Computed values

With r2SCAN meta-GGA, we obtain for an In atom (bonded to 5 O and 1 H; to 5 O without the defect; 1.95 Å from the defect) at an O vacancy holding one H (charge -1; as H on metal; the missing O was bonded to 1 In and 2 Ga; nearest metals Ga at 1.9 Å, In at 2.0 Å, Ga at 2.7 Å, Zn at 3.1 Å and Zn at 3.3 Å) in non-crystalline In–Ga–Zn oxide with [In]:[Ga]:[Zn] = 2:1:1 (remark: such values missed their lab check, which had only other elements; a learned potential made the glass; it may ionize in a larger cell; metals trap two of the electrons, and in HSE06 such forms are almost never as stable as charge +1) a quadrupole coupling C_Q of ¹¹⁵In of 154 MHz and a field-gradient asymmetry η of 0.61.